1. amorphous SiO2 with 4.1 OH per nm², WCl5 adsorbed on a full inhibitor layer of bis(dimethylamino)dimethylsilane (bound by SiMe2(NMe2)2 + H* → SiC4H12N* + C2H7N; 2.1 per nm²), less one molecule per cell,, 1.45 nm² cell, gas at 10 Pa: transition-state theory on r2SCAN+rVV10 (remark: not checked against measurements; a better pose may have been missed; one patch of a glass that a learned potential made; the reference layer relaxed to a lower form; the slab has a lower form; with estimated vibrations) lg θeq for molecular adsorption at 400 °C, with no reactions considered -6.8
2. bare Cu(111), bis(ethylcyclopentadienyl)ruthenium adsorbed on a full inhibitor layer of 1-octanethiol (bound by OctSH → C8H17S* + ½ H2; 6.1 per nm²), 1.48 nm² cell: rev-vdW-DF2//r2SCAN+rVV10 (remark: not checked against measurements) molecular adsorption energy, E(surface + molecule) − E(surface) − E(molecule) -0.43 eV
3. the reactant complex of the gas-phase reaction RuCp2 + Si(OH)3(Si(OH)3) → Ru(Si(OH)3)Cp + Si(OH)3(cyclo[CHCHCHCHCH]), singlet; second reactant: a molecular model of an oxygen vacancy, which is an Si-Si bond; surface modeled: silica: ωB97X-D3(BJ) relative entropy at 298 K and 1 bar (vs. separated reactants) -172.7 J/(mol K), total Hirshfeld charge of the reactant 1 fragment 0.12 e
4. wurtzite Ga0.75Sc0.25N with Al on 33.3% of the cation sites, stress-free, one quasi-random Ga20Al16Sc12N48 cell, single domain: DFT-LDA (remark: the same calculation in r2SCAN+rVV10 missed its lab check) piezoelectric coefficient d33 12.5 pm/V, piezoelectric coefficient d31 -4.9 pm/V, piezoelectric coefficient d15 -3.5 pm/V, d33,f of a substrate-clamped film along the c axis 7.65 pm/V
5. Ru(0001), with a quarter layer of O in hcp hollows (2×2), surface Ru atom (bonded to H and 9 Ru; 1.2 Å below the adsorbate-free surface's top heavy atom; one of 2 alike) beside intact adsorbed Ta(NMe2)5, coverage 0.99 per nm²: RPBE ΔSCF on r2SCAN+rVV10 geometries (remark: its lab check passed, but had no case like this) EB(Ru 3d5/2) (EF = 0, calibrated to one experimental line) 279.58 eV, Ru 3d5/2 core-level shift with respect to the substrate line -0.42 eV
6. amorphous InGaZnO4 generated with a cooling rate of 3 K/ps, O atom (bonded to 2 In, 1 Ga and 1 Zn at 1.85 to 2.38 Å), defect-free, quenched sample 2: r2SCAN meta-GGA (remark: such values missed their lab check; a learned potential made the glass; the sign means little, as η is near 1) electric quadrupole coupling constant C_Q of the O-17 nucleus 2.74 MHz, quadrupolar asymmetry parameter ηQ 0.97
7. atomic O adsorbed on bare monoclinic HfO2(-111), coverage 0.76 per nm²: rev-vdW-DF2//r2SCAN+rVV10 (remark: not checked against measurements) adsorbate binding energy Eb (more negative = stronger binding) -2.94 eV, adsorption energy E_ads, with ½ E(O2) as the adsorbate reference 0.14 eV
8. a-Si3N4 with an areal density of 4.3 per nm² for NH2 and 4.3 per nm² for NH, tricarbonyl(1,3-cyclohexadiene)ruthenium adsorbed on a full inhibitor layer of acetylacetone (enol) (bound by Hacac + NH2* → C5H7O2* + NH3; 3.4 per nm²), 1.16 nm² cell: transition-state theory on r2SCAN+rVV10 (remark: not checked against measurements; one patch of a glass that a learned potential made; the slab has a lower form; with estimated vibrations) log10 of the rate coefficient for molecular desorption in s⁻¹ at 150 °C 12.0
9. Se-site Br in free-standing InSe single layer: r2SCAN+rVV10 (remark: depends on the cell's size; a lower bound, as the guest's own compounds aren't counted; not checked against measurements) formation enthalpy of the neutral defect in the In-rich limit, with the Br chemical potential set by solid Br -0.10 eV, formation enthalpy of the neutral defect in the Se-rich limit, with the Br chemical potential set by solid Br 1.10 eV
10. a 3-atom Cu cluster on Si(100)-(2×1), with one F on each dimer atom, lowest form found, including any reaction with the surface: DFT (PBEsol) (remark: the same calculation in r2SCAN+rVV10 missed its lab check; an atom lies within the surface; it reacts with the surface, and a lower structure may well be missing) energy per metal atom referenced to the bulk phase of the metal 1.14 eV, cohesive energy per atom of the adsorbed cluster, including its bonding to the surface, vs. free atoms (positive = bound) 2.93 eV
11. free pair of neutral beryllium and calcium atoms, lowest electronic state found, head-on collision, by centre-of-mass energy: scalar-relativistic PBE0 (remark: not checked against measurements) classical turning point at 1000 eV 0.2794 Å, classical turning point at 3000 eV 0.1558 Å
12. formerly bare MgO(100) after exchanging 0.7 O per nm² for Cl at 2 Cl per O, removal of one surface atom as MgCl2(g), 1.41 nm² cell: rev-vdW-DF2//r2SCAN+rVV10 (remark: not checked against measurements; an upper bound) removal energy of the most easily removed site found, with surface species providing any ligands 5.26 eV
13. surface reaction CHC(ads) → CH(ads) + C(ads) on oxygen-covered Mo(110) (6.2 O atoms/nm²), 1.12 nm² cell: optB88-vdW//rev-vdW-DF2 (remark: the same calculation in rev-vdW-DF2 missed its lab check on clean surfaces' barriers) intrinsic activation energy of the surface step, from the adsorbed reactant 1.39 eV, coverage-induced shift of the transition-state energy from its clean-surface value, both relative to the gas phase 0.82 eV
14. ordinary near-interfacial Si–Si bond in a SiO2-on-Si0.75Ge0.25(001) stack (Si0.75Ge0.25 strained to a∥ = a_Si), 1.6 Å into the Si0.75Ge0.25 from interface 1, at a site bonded to 1 O + 3 Si, Fermi level at the VBM of Si0.75Ge0.25: r2SCAN meta-GGA (remark: one site in one model; not checked against measurements) formation energy relative to the as-built neutral site at charge +2 1.87 eV, formation energy relative to the as-built neutral site at charge +1 1.32 eV, formation energy relative to the as-built neutral site at charge 0 0.00 eV
15. amorphous In-Ga-Zn oxide (In:Ga:Zn = 1:3:6), O atom (neighbours Zn at 1.88 Å (which has 4 O), Zn at 1.99 Å (4 O), Zn at 2.03 Å (4 O), Zn at 2.09 Å (4 O); 3.8 Å from the defect) at an O vacancy (charge 0; the missing O was bonded to 2 Ga and 2 Zn; nearest metals Ga at 1.4 Å, Ga at 1.6 Å, Zn at 2.1 Å, Zn at 2.5 Å and Zn at 3.3 Å): HSE06 on r2SCAN geometries (remark: such values missed their lab check; a learned potential made the glass) electric quadrupole coupling constant C_Q of the O-17 nucleus 2.21 MHz, quadrupolar asymmetry parameter ηQ 0.54
16. corundum (Al2O3), Cr substituting for Al, charge 0, spin 3/2, about C3 symmetry, nucleus: Al with 6 O at 1.85 to 1.97 Å, 2.8 Å from the atom with the most spin, mean of 3 alike: HSE06 hybrid DFT aluminum-27 nuclear quadrupole coupling eQV_zz/h 1.62 MHz, electric field gradient asymmetry parameter 0.68, net spin within the atom's Voronoi cell 0.002 electrons, s contribution to the site's PAW-sphere spin magnetisation 0.001 electrons